We ran DFT (LDA) on the Au$_{\mathrm{Cu}}$ defect in CuGeSr in P4/nmm, No. 129 (1 in every 8 substituted) (remark: doubtful: it includes the strain energy of another functional's geometry) and found that its substitution energy is -0.40 eV.

We ran PET-OMat-S (machine-learned potential) on the I$_{\mathrm{Se}}$ defect in As$_3$Sc$_4$Se in Cmmm, No. 65 (1 in every 4 substituted) and found that its substitution energy is 2.01 eV.

We ran r2SCAN+SOC on the I$_{\mathrm{Te}}$ defect in Pb$_4$S$_2$SeTe in P$\bar{1}$, No. 2 (1 in every 4 substituted) (remark: doubtful: it includes the strain energy of another functional's geometry) and found that its substitution energy is -0.17 eV.

We ran DFT-HSE06 on the P$_{\mathrm{O}}$ defect (site 6 of 7) in O$_7$PbZr$_3$ in P2$_1$/m, No. 11 (1 in every 28 substituted) (remark: doubtful: it includes the strain energy of another functional's geometry) and found that its substitution energy is 7.98 eV.

When the Ir$_{\mathrm{Co}}$ defect in CaCoGa$_4$ in P2$_1$/m, No. 11 (1 in every 4 substituted) is calculated with PET-OMat-S (machine-learned potential), the substitution energy is -0.68 eV.

When the Pb$_{\mathrm{Fe}}$ defect in ferric fluoride in I4$_1$/amd, No. 141 (1 in every 8 substituted) is calculated with DFT-HSE06, the substitution energy is 3.17 eV.

We ran rVV10 on the Al$_{\mathrm{Si}}$ defect in silicon monotelluride in R$\bar{3}$m, No. 166 (1 in every 14 substituted) and found that its substitution energy is -0.81 eV.

When the Ga$_{\mathrm{Fe}}$ defect (next to 4 Fe, 3 Ni and 5 Pt) in Fe$_5$Ni$_4$Pt$_4$ in P$\bar{1}$, No. 2 (1 in every 10 substituted) is calculated with DFT-r2SCAN, the substitution energy is -0.49 eV.

When vanadium on the Nb site (14-fold site) in FeNb$_4$Ta$_3$ in P4/mmm, No. 123 (1 in every 16 substituted) is calculated with MACE-MPA-0 (machine-learned potential), the substitution energy is 0.20 eV.

We ran r2SCAN-L on the Re$_{\mathrm{Pt}}$ defect in 1T-platinum disulphide (1 in every 9 substituted) (remark: doubtful: it includes the strain energy of another functional's geometry) and found that its substitution energy is 0.69 eV.

We ran DFT-HSE06 on the S$_{\mathrm{Se}}$ defect in ordered InTe$_{0.5}$Se$_{0.5}$ in R$\bar{3}$m, No. 166 (1 in every 7 substituted) (remark: doubtful: it includes the strain energy of another functional's geometry) and found that its substitution energy is 0.25 eV.

We ran DFT-r2SCAN on the Ir$_{\mathrm{Co}}$ defect in CoFe$_6$Ni$_5$ in P4/mmm, No. 123 (1 in every 4 substituted) and found that its substitution energy is -0.07 eV.

We ran MS-B86bl on substitutional P on the Se site (P_Se) (site 2 of 3) in ordered ReS0.5Se1.5 in P-1 (1 in 18) (remark: doubtful: it includes the strain energy of another functional's geometry) and found that its substitution energy is 0.97 eV.

When the Rh$_{\mathrm{Zr}}$ defect in scheelite-type zirconium orthogermanate (1 in every 8 substituted) is calculated with SCAN+rVV10 (remark: doubtful: it includes the strain energy of another functional's geometry), the substitution energy is 11.42 eV.

When the As$_{\mathrm{S}}$ defect (site 4 of 4) in Pb$_2$S$_2$SeSn in Pm, No. 6 (1 in every 8 substituted) is calculated with DFT-PBEsol, the substitution energy is 1.28 eV.

When the Ba$_{\mathrm{Eu}}$ defect in EuFe$_2$Si$_2$ in I4/mmm, No. 139 (1 in every 5 substituted) is calculated with DFT-PBEsol, the substitution energy is 1.93 eV.